First-principles data

Compound	Symmetry	Functional	Calculated Eg^dir − Eg (TASK) [eV]
trigonal LiCd2BrCl4	P-3m1	TASK	0.00